## MgO, Nb_Mg, charge +2, spin 1/2, about D4h symmetry, nucleus: Nb with 6 O at 2.00 to 2.09 Å, part of the defect and with the most spin
DD-PBE0 on HSE06 geometries results
remark: not checked against measurements
eQV_zz/h of the ⁹³Nb nucleus: -33.8 MHz

## baddeleyite (ZrO2), (O_i–Nb_Zr) defect complex, charge -2, spin 1/2, about C1 symmetry, nucleus: Nb with 8 O at 2.04 to 2.39 Å, part of the defect and with the most spin
DD-PBE0 on HSE06 geometries results
remark: not checked against measurements
eQV_zz/h of the ⁹³Nb nucleus: 79.8 MHz

## monoclinic HfO2, (Si_Hf–Nb_Hf) defect complex, charge -2, spin 1/2, about C1 symmetry, nucleus: Nb with 7 O at 2.09 to 2.30 Å, part of the defect and with the most spin
PBEsol on HSE06 geometries results
remark: not checked against measurements; may be spin-contaminated
eQV_zz/h of the ⁹³Nb nucleus: -37.0 MHz